DFT results

1. NiPt2Cu4 [R3m, no. 160]: LDA magnetization M 0.09 μB/atom
2. CoIn2GeO6 [R3, no. 146]: HSE magnetization M 0.30 μB/atom
3. EuAgSeF [P4/nmm, no. 129]: MGGAC magnetization M 1.75 μB/atom
4. Ba2RuZnO6 [Fm-3m, no. 225]: LAK (remark: not the ground state) magnetization M 0.20 μB/atom
5. TaVSi6C8 [Pm], -3% uniaxial strain along [100]: LAK magnetization M 0.09 μB/atom
6. Rb2MoOCl5 [I4mm, no. 107]: HSE magnetization M 0.11 μB/atom
7. Co2AgCu [Pmma, no. 51]: HSE (remark: doubtful: the cells may be in different spin or electronic states, so their differences needn't come from the stated change) magnetization M 1.01 μB/atom
8. CoNiMn2 [P-6m2, no. 187], in the CoNiPt2 lattice: GGA-PBEsol (remark: doubtful: two programs disagree under PBEsol) magnetization M 2.31 μB/atom
9. 2H delafossite cuprous chromite, (0001)-plane biaxial strain: +0.75%: HSE magnetization M 0.75 μB/atom
10. Fe5Co2Ni [F222, no. 22]: r²SCAN magnetization M 2.24 μB/atom
11. Co5Al4 [I4/mmm], -1.5% biaxial strain in the (001) plane: GGA-PBEsol magnetization M 0.27 μB/atom
12. eriochalcite (H4CuO2Cl2), external pressure of 7.5 GPa: LDA+U magnetization M 0.11 μB/atom
13. C10H10FeN4O10 [P-1, no. 2], external pressure of 1.5 GPa: B3LYP magnetization M 0.11 μB/atom
14. BaSrMnZn2As2O2 [I4mm, no. 107], (001)-plane biaxial strain: +0.5%: GGA-PBEsol magnetization M 0.50 μB/atom
15. RbReF6 [Fm-3m]: GGA-PBEsol magnetization M 0.25 μB/atom
16. manganese aluminum boride MAB phase, (001)-plane biaxial strain: +1.2%: TASK magnetization M 0.97 μB/atom
17. Co3Pt2PdNi2 [Pmmm, no. 47]: MS1 magnetization M 1.07 μB/atom
18. CoPdNi4 [C2/m, no. 12], under uniaxial strain of +3% in the [100] direction: HSE (remark: doubtful: the cells may be in different spin or electronic states, so their differences needn't come from the stated change) magnetization M 0.96 μB/atom
19. Co2PtNi [P4/mmm, no. 123]: r2SCAN+rVV10 magnetization M 1.27 μB/atom
20. TaFe [Pm-3m], spins tetrahedral: LDA magnetization M 0.00 μB/atom
21. MnCo2Pt9 [P4/mmm]: r²SCAN magnetization M 0.89 μB/atom
22. HfMnIrGe [F-43m, no. 216], in the TiMnIrGe lattice: MS2 magnetization M 0.00 μB/atom
23. Ba2RuPbS6 [P4/mmm], at 1 GPa: r²SCAN magnetization M 0.31 μB/atom
24. W2Co3Al [P4/mmm, no. 123], in the Ti2Co3Al lattice: r²SCAN magnetization M 0.87 μB/atom